Crystal, Symmetry, System, Theory, Longitudinal sound speed in the polycrystalline material [km s⁻¹], Shear sound speed (polycrystalline) [km s⁻¹], ΘD (elastic) [K], experiment
trigonal SrAlGeH, No. 156, -1% biaxial strain in the (0001) plane, DFT (PBEsol), 5.189, 3.202, 397.6, -
antifluorite K2PtCl6, -, -, PET-MAD-S 1.6 (machine-learned potential), 2.826, 1.575, 175.9, -
CsCl-type OsAl, -, -, PET-OMAD-S (machine-learned potential), 5.359, 2.891, 404.5, -
cubic Li2CuSn, No. 216, -, PET-OMAD-S (machine-learned potential), 4.191, 2.346, 315.5, -
CuRh, P4/mmm, -, DFT (PBEsol), 5.293, 2.437, 351.3, -
zinc-blende InAs, F-43m, -, DFT (PBEsol), 4.025, 2.154, 235.1, "longitudinal speed of sound 4.28 km/s, transverse speed of sound 2.35 km/s, Debye temperature 249 K (bulk value)"
cubic PbF2, No. 225, -, DFT (PBEsol), 3.711, 1.740, 226.5, "longitudinal speed of sound 3.407 km/s (fluorite, 298 K, Hill average of single-crystal elastic constants, resonance), transverse speed of sound 1.717 km/s (fluorite, single crystal, 300 K, Hill average of single-crystal constants, ultrasonic pulse), Debye temperature 225 K (cubic, single crystal)"
w-BN, No. 186, +3% shear strain between [1-100] and [0001], DFT (PBEsol), 16.08, 10.55, 1906, "unstrained BN (wurtzite, P63mc): longitudinal speed of sound 16000 m/s, or 16 km/s (orientational average, inelastic X-ray scattering), transverse speed of sound 11450 m/s, or 11.45 km/s (orientational average, inelastic X-ray scattering), Debye temperature 1400 K (300 K)"
T2-MgAl2C2, -, +2% uniaxial strain along [11-20], DFT (PBEsol), 9.299, 5.595, 816.1, -
rock-salt AgBr, -, -, DFT (PBEsol), 3.125, 1.244, 147.9, "longitudinal speed of sound 2.9 km/s, Debye temperature 144 K"
cubic LiGa3, No. 221, -, PET-OMAD-S (machine-learned potential), 3.924, 1.708, 228.6, -
C15 LaRh2, -, -, DFT (r2SCAN), 4.540, 2.178, 274.9, -